Simulation summary

CaPb₂RuO₆ (R3̄) was studied in HSE06, where its calculated bandgap equals 0.00 eV.

Tl2SrSnO6 (R3) was studied in HSE06, where its calculated bandgap equals 1.49 eV.

Within HSE06, GaGeI (Cmcm) is found to have a calculated bandgap of 0.89 eV.

Sr₄Ti₃Nb₂O₁₅ (R3̄m) was studied in HSE06, where its calculated bandgap equals 3.12 eV.